{"formula": "ordered Ge0.75Si0.25", "sg": "P-6m2", "xc": "DFT-r2SCAN", "remark": "doubtful: it includes the strain energy of another functional's geometry", "formation energy [eV per atom]": 0.0}
{"formula": "Zr3Si3N8", "sg": "Imm2", "case": "on the lattice of Ge3Si3N8", "xc": "DFT-PBE", "remark": "without LO-TO splitting", "highest zone-center phonon [cm⁻¹]": 1065}
{"formula": "W6CoCu", "sg": "Pm-3", "xc": "EAM (force field)", "volume [Å³ per atom]": 16}
{"formula": "Nb3VC4", "sg": "Pm-3m", "xc": "DFT-PBEsol", "volume [Å³ per atom]": 11}
{"formula": "KLiHI", "sg": "P4mm", "case": "+3% biaxial strain in the (100) plane", "xc": "GW (G0W0@PBE)", "calculated band gap [eV]": 5.5}
{"formula": "ordered AgPS1.5Te1.5", "sg": "Cm", "xc": "HSE03", "remark": "doubtful: the step to a band edge, which was taken from another method's bands, may not hold here", "calculated smallest direct gap [eV]": 0.648}
{"formula": "NbWO4", "sg": "Cmmm", "case": "+1.5% uniaxial strain along [001]", "xc": "DFT-PBE", "lattice constant a [Å]": 7.011, "lattice constant b [Å]": 7.072, "lattice constant c [Å]": 2.840, "density [g/cm³]": 8.037, "mean distance to the nearest neighbour [Å]": 2.010, "shortest distance from W to its first shell of neighbours [Å]": 1.973}
{"formula": "Ga2AlBAs4", "sg": "Pm", "xc": "PBE+D3(BJ)", "electron effective mass [electron masses]": 0.21}
{"formula": "ordered Mg0.5Zn0.5O", "sg": "R-3m", "case": "-0.8% biaxial strain in the (0001) plane", "xc": "revPBE", "volume [Å³ per atom]": 10}
{"formula": "Mo6Co6B", "sg": "Fd-3m", "xc": "DFT-PBE", "largest spin moment on one atom [μB]": 0.220}
{"formula": "TaW2Co8Ni", "sg": "Pmm2", "xc": "DFT-r2SCAN", "remark": "doubtful: it includes the strain energy of another functional's geometry", "formation energy [eV per atom]": 0.0}
{"formula": "K3TaO8", "sg": "I-42m", "xc": "SCAN", "hole mass (harmonic mean over directions) [m_e]": 3.909}